Simulation summary

Task: estimate the r²SCAN+rVV10 result for HNMe2 adsorbed on aminated monoclinic HfO2(001), with 3.8 bridging NH2 and 3.8 bridging OH per nm² (0.95 intact molecules per nm²) (remark: the surface is metastable, as it has a lower form).
Answer: shortest bond from adsorbate N to surface Hf 2.64 Å, closest H···O hydrogen-bonding contact, adsorbate N-H as donor 1.94 Å, largest-magnitude change in C-N bond length on adsorption (signed) 0.018 Å and largest-magnitude change in N-H bond length on adsorption (signed) 0.013 Å